Computed values

Compound & Symmetry & Method & Remark & Energy of mixing from KTlAu2I4 and KInAu2I4 in the I222 structure [meV/atom] \\
\hline
Au4InTlK2I8 & P222 & HSE06 & doubtful: the cell and its end members may not have kept one structure & 0.071 \\